Task: estimate the DFT-r2SCAN result for Sc3HfN4 (Cmmm).
Answer: theoretical band gap 0.00 eV

Q: What does r2SCAN+rVV10 give for HgBe₃Te₄ (I4̄2m, No. 121)?
A: The enthalpy of formation is -0.36 eV per atom.